NiPt (space group C2/m)
functional: r²SCAN
calculated band gap: 0.0 eV
measured: Pt0.5Ni0.5 (alloy, disordered fcc, Fm-3m): band gap = 0 eV (a metal, no gap)

Ba2InGa3Al4 (space group P-4m2)
functional: r²SCAN
density of states at the Fermi energy: 0.21 per eV per atom

CaYSn₆ (space group P4/mmm)
functional: r²SCAN
electric field gradient V_zz at Ca: 0.42 ×10²¹ V/m²
electric field gradient asymmetry η at the calcium nucleus: 0.00
absolute value of the nuclear quadrupole coupling constant of calcium: 0.416 MHz
highest Ca NQR frequency: 0.089 MHz
electric field gradient V_zz at Y: -0.85 ×10²¹ V/m²
electric field gradient asymmetry η at the yttrium nucleus: 0.00

Sc3NiPt2Sn3 (space group P-62m)
functional: r²SCAN
ε″ (interband, 0.5 eV): 4.5
ε″ (interband, 0.75 eV): 21
ε″ (interband, 1 eV): 29
ε″ (interband, 1.25 eV): 27
ε″ (interband, 1.5 eV): 27
ε″ (interband, 2 eV): 21

YSc₂NiCu₂Al₃ (space group Amm2)
functional: r²SCAN
electric field gradient V_zz at Ni: -2.24 ×10²¹ V/m²
electric field gradient asymmetry η at the nickel nucleus: 0.32
absolute value of the nuclear quadrupole coupling constant of nickel: 8.78 MHz
highest Ni NQR frequency: 4.46 MHz
electric field gradient V_zz at Cu: 2.30 ×10²¹ V/m²
electric field gradient asymmetry η at the copper nucleus: 0.16

C₁₁H₁₇ClO₂ (space group P1̄)
functional: r2SCAN+rVV10
enthalpy of formation: -0.2 eV/atom

Tl₂(C₂H₂O₄)(C₂O₄) (space group P2₁/c)
functional: r2SCAN+rVV10
bulk modulus: 29 GPa

NaSrBr2Cl (space group Cmcm)
functional: r2SCAN+rVV10
electron density-of-states effective mass: 0.40 m_0
electron effective density of states (Nc) at 300 K: 6.5e+18 cm⁻³
energy separation between the two lowest conduction bands: 0.19 eV
hole eff. mass: 2.0 m_0
valence band DOS mass: 3.3 m_0
effective valence band density of states (300 K): 1.5e+20 cm⁻³